First-principles data

Task: estimate the HSE06 result for platinum incorporated on the silicon sublattice (PtSi) in β-Si3N4 (charge +1, spin 1/2, about Cs symmetry, nucleus: Si with 4 N at 1.72 to 1.73 Å, 3.15 Å from the atom with the most spin, mean of 2 alike) (remark: the isotropic part lacks core polarization).
Answer: isotropic ²⁹Si hyperfine parameter A_iso -12.8 MHz and ²⁹Si dipolar hyperfine coupling T (A∥ = a_iso + 2T) -1.61 MHz

Q: What does r2SCAN on HSE06 geometries give for the boron–gold complex (BSi–AuSi) in diamond cubic Si (charge +1, spin 1/2, about C3v symmetry, nucleus: Si with 4 Si at 2.35 to 2.39 Å, 3.61 Å from the atom with the most spin, mean of 3 alike) (remark: sensitive to the k-mesh; the isotropic part lacks core polarization)?
A: The isotropic ²⁹Si hyperfine parameter A_iso is -34.1 MHz and the ²⁹Si dipolar hyperfine coupling T (A∥ = a_iso + 2T) is -6.33 MHz.

Q: What does r2SCAN on HSE06 geometries give for yttrium incorporated on the silicon sublattice (YSi) in 4H-SiC (4H polytype, charge 0, spin 1/2, on the quasi-cubic site of Si, about Cs symmetry, nucleus: Si with 4 C at 1.87 to 1.89 Å, 4.46 Å from the atom with the most spin, mean of 2 alike) (remark: rough, as it's sensitive to the k-mesh; the isotropic part lacks core polarization)?
A: The isotropic ²⁹Si hyperfine parameter A_iso is -2.77 MHz and the ²⁹Si dipolar hyperfine coupling T (A∥ = a_iso + 2T) is -2.71 MHz.

Q: What does PBEsol on HSE06 geometries give for the hydrogen–vacancy complex (H_i–V_Si) in quartz (SiO2) in P3_221, trigonal (charge -2, spin 1/2, about C1 symmetry, nucleus: Si with 4 O at 1.60 to 1.68 Å, 3.86 Å from the atom with the most spin) (remark: the isotropic part lacks core polarization)?
A: The isotropic ²⁹Si hyperfine parameter A_iso is -1.66 MHz and the ²⁹Si dipolar hyperfine coupling T (A∥ = a_iso + 2T) is -0.70 MHz.

Task: estimate the DD-PBE0 on HSE06 geometries result for a vacancy of Si in zinc-blende SiGe in F-43m (an ordered alloy, charge +1, spin 1/2, about C3v symmetry, nucleus: Si with 4 Ge at 2.40 to 2.41 Å, 6.11 Å from the atom with the most spin, mean of 3 alike) (remark: sensitive to the k-mesh; the isotropic part lacks core polarization).
Answer: isotropic ²⁹Si hyperfine parameter A_iso -10.8 MHz and ²⁹Si dipolar hyperfine coupling T (A∥ = a_iso + 2T) -2.24 MHz

Q: What does r2SCAN on HSE06 geometries give for Al on Si's site in HfSiO4 in I41/amd (charge 0, spin 1/2, about Cs symmetry, nucleus: Si with 4 O at 1.62 to 1.63 Å, 3.29 Å from the atom with the most spin) (remark: a lower, rearranged state exists; the isotropic part lacks core polarization)?
A: The isotropic ²⁹Si hyperfine parameter A_iso is 2.97 MHz and the ²⁹Si dipolar hyperfine coupling T (A∥ = a_iso + 2T) is -0.27 MHz.